NbPd2 (010) surface [Immm, no. 71], thickness t = 7.8 Å; BLYP; work function: 3.82 eV
W2Cr, (101) film, ~12 Å thick ({310} of the parent cubic lattice); r2SCAN; work function: 3.79 eV
Ru2AuAl3, (110) film, about 11 Å thick (on the ordered crystal's own axes), with In for the outermost Al; HSE06; work function: 4.32 eV
FeCo2Al3 (101) surface [P4/mmm, no. 123], thickness t = 5.4 Å; PBEsol; work function: 4.31 eV
Sc2SnN, (11-20) film, about 10 Å thick (on the ordered crystal's own axes), with Lu for the outermost Sc; HSEsol; work function: 3.03 eV
MgYGe (001) surface [I4/mmm, no. 139], thickness t = 22.7 Å; r2SCAN; work function: 2.92 eV
Ta2IrAl3 (10-10) surface [P6_3/mmc, no. 194], thickness t = 13.3 Å; HSEsol+SOC; work function: 4.08 eV
Y2PtIn [P4/mmm], (110) surface, 12.5 Å film; r2SCAN; work function: 3.42 eV